Simulation summary

transition-state theory on optB88-vdW//r2SCAN+rVV10 run on amorphous SiO2 with 4.1 OH per nm², Mo(CO)6 adsorbed, 1.45 nm² cell, gas at 10 Pa (remark: not checked against measurements; one patch of a glass that a learned potential made; the slab has a lower form) finished: log10 θeq of the intact molecule at 250 °C, neglecting reactions = -5.3